Simulation summary

r²SCAN predicts that a neutral vacancy on the Mo sublattice in a sheet of CoTeMoO6 (36-atom cell) (remark: not the ground state) has a total spin magnetic moment of the cell of 14 Bohr magnetons and a max. atomic spin moment ms of 2.665 Bohr magnetons.

r²SCAN gives a neutral vacancy on the Sc sublattice (site 2 of 4) in Sc4In3AlN8 in R3m (48-atom cell) (remark: doubtful: the moment doesn't fit the electron count, so bands are partly filled on this k-mesh) a total spin magnetic moment of the cell of 1.864 Bohr magnetons and a max. atomic spin moment ms of 0.450 Bohr magnetons.

HSE gives a Gd-for-Ba substitution in rock salt barium oxide in Fm-3m (1 in 16) (remark: doubtful) a total spin magnetic moment of the cell of 6.75 Bohr magnetons and a max. atomic spin moment ms of 6.851 Bohr magnetons.

r²SCAN+rVV10 gives a Na-for-In substitution in wolframite indium niobate (1 in 4) a total spin magnetic moment of the cell of 2 Bohr magnetons and a max. atomic spin moment ms of 0.420 Bohr magnetons.

r²SCAN predicts that a Sr-for-Zr substitution (8-fold site) in Zr3GeO8 in I-42m (1 in 6) has a total spin magnetic moment of the cell of 2 Bohr magnetons and a max. atomic spin moment ms of 0.352 Bohr magnetons.

r²SCAN+D3(BJ)-ATM predicts that a N-for-O substitution (next to 2 La, 1 Lu and 1 Y) in La3Y2LuO9 in P3m1 (11.1% N) has a total spin magnetic moment of the cell of 1 Bohr magnetons and a max. atomic spin moment ms of 0.755 Bohr magnetons.

r²SCAN+rVV10 predicts that Co substituting for Fe in K3NaFe2O8 in P-3m1 (1 in 6) (remark: doubtful: the run may have ended in a false, metastable or unconverged electronic or spin state) has a total spin magnetic moment of the cell of 13 Bohr magnetons and a max. atomic spin moment ms of 1.708 Bohr magnetons.

r²SCAN predicts that a neutral Tl antisite on the Sm site in SmTlS2 in R-3m (28-atom cell) has a total spin magnetic moment of the cell of 30.22 Bohr magnetons and a max. atomic spin moment ms of 5.004 Bohr magnetons.